* Si, N_Si-Au_Si, charge 0, C3v symmetry, local vibrational mode: the only one, 2-fold degenerate: RPBE at r²SCAN's lattice (remark: the ground state's spin is unsure; another spin is lower in r2SCAN) harmonic vibrational frequency (64-site supercell, single k-point) 615 cm-1
* amorphous SiO2 with 4.1 OH/nm², loss peak (mostly the O-H stretch of hydrogen-bonded OH bonded to Mo and Si) in the infrared difference spectrum (after less before, reacting groups only, field normal to the surface, 20 cm-1 line width) of the step O-H* + O-MoCl4* → (O)2MoCl3* + HCl (earlier: MoCl5 binds at O-H and loses Cl as HCl), computational cell 1.5 nm² in area: r²SCAN+rVV10 (remark: such values missed their lab check in r2SCAN+rVV10; one small patch, and a learned potential made the glass; the product may have lower forms) harmonic vibrational frequency 3277 cm-1